Simulation summary

We ran HSE06 on r²SCAN geometries on an O atom (bonded to 1 In, 2 Ga and 1 Zn; to 1 In, 1 Ga and 1 Zn without the defect; 2.77 Å from the defect) at interstitial H (charge -1; as a hydroxyl; nearest metals Zn at 2.5 Å, Zn at 2.6 Å, Ga at 2.7 Å, Zn at 2.8 Å and Ga at 3.2 Å) in amorphous InGaZnO₄ quenched at 3 K/ps (remark: such values missed their lab check; a learned potential made the glass; metals trap two of the electrons, and in HSE06 such forms are almost never as stable as charge +1; includes a lasting rearrangement of the glass) and found that its C_Q(¹⁷O) is -2.45 MHz.